Calculated properties

- bare TiN(100) surface, reaction Ru(tmm)(CO)3 → Ru(tmm)(CO)2* + CO* (Ru(tmm)(CO)3 = tricarbonyl(trimethylenemethane)ruthenium) at a full inhibitor layer of 1,2-ethanedithiol (bound by ethanedithiol → C2H5S2* + ½ H2; 3.4 per nm²), 1.78 nm² cell: optB88-vdW//r²SCAN+rVV10 (remark: not checked against measurements; an unconfirmed saddle; its electronic state is in doubt; the reference layer relaxed to a lower form) activation energy from the adsorbed state 1.71 eV
- Si(100)-(2×1):H with one H per dimer atom, reaction Si-H* + NiCp2 → Si-Ni(C5H5)* + CpH (NiCp2 = bis(cyclopentadienyl)nickel), 1.18 nm² cell: HSE06-D3(BJ)//r²SCAN+rVV10 (remark: r2SCAN+rVV10 missed its lab check on barriers; a spin crossing wasn't calculated; its electronic state is in doubt) activation energy from the adsorbed state 1.20 eV, ΔETS (vs. separated reactants) 0.60 eV
- clean c-TaN(100), distorted, reaction Hacac → acac* + H* (by O-H scission, with the H going to the surface's N; Hacac = acetylacetone (enol)), 1.54 nm² cell: RPBE//r²SCAN+rVV10 (remark: r2SCAN+rVV10 missed its lab check on barriers; a lower path may exist; a structure isn't fully relaxed; its electronic state is in doubt; the ideal slab's distortion is peculiar to this cell) activation energy from the adsorbed state 1.29 eV, ΔETS (vs. separated reactants) 0.14 eV
- bare amorphous HfO2, reaction HfCp(NMe2)3 → Hf(C5H5)(NMe2)2* + NMe2* (HfCp(NMe2)3 = (cyclopentadienyl)tris(dimethylamido)hafnium), 1.19 nm² cell: HSE06-D3(BJ)//r²SCAN+rVV10 (remark: r2SCAN+rVV10 missed its lab check on barriers; crowded by its periodic images; one patch of a glass that a learned potential made) activation energy from the adsorbed state 0.35 eV
- methylated amorphous SiO2 (a model of SiOCH), with 2.8 Si-CH3 and 1.4 OH per nm², carrying the product of O-H* + Mo(PhEt)2 → O-Mo(PhEt)(PhEt·H)*, reaction Mo(PhEt)(PhEt·H)* + H2 → MoH(PhEt)(PhEt·H)* + H* (with that H on an atom that held the fragment), 1.45 nm² cell: ωB97M-V//r²SCAN+rVV10 (remark: not checked against measurements; a lower path may exist; one patch of a glass that a learned potential made; the precursor's own reaction is doubtful; the slab may have a lower form) activation energy from the adsorbed state 1.39 eV, ΔETS (vs. separated reactants) 1.30 eV
- bare Co(0001) surface, reaction C4H7O* → C3H7* + CO* at a full inhibitor layer of butanal (bound by butanal → C4H7O* + ½ H2; 6.1 per nm²), 1.47 nm² cell: rev-vdW-DF2//r²SCAN+rVV10 (remark: r2SCAN+rVV10 missed its lab check on layers' densities and losses) Ea 1.12 eV
- bare W(110), reaction C5H15N2Si* → CH3* + C4H12N2Si* at a full inhibitor layer of tris(dimethylamino)(methyl)silane (bound by SiMe(NMe2)3 → SiC5H15N2* + C2H6N*; 1.3 per nm²), 1.48 nm² cell: r²SCAN+rVV10 (remark: this method missed its lab check on layers' densities and losses; a higher saddle may lie on the way) Ea 1.21 eV
- 4H-SiC(0001) surface with each outermost Si atom capped by a single H, reaction Si-H* + Hf(MeCp)2Me(OMe) → Si-OMe* + HfH(MeCp)2Me (Hf(MeCp)2Me(OMe) = methoxo(methyl)bis(methylcyclopentadienyl)hafnium), 0.98 nm² cell: HSE06-D3(BJ)//r²SCAN+rVV10 (remark: r2SCAN+rVV10 missed its lab check on barriers; a lower path may exist; on the hexagonally stacked one of this polytype's two terraces) activation energy from the adsorbed state 2.43 eV, ΔETS (vs. separated reactants) 1.61 eV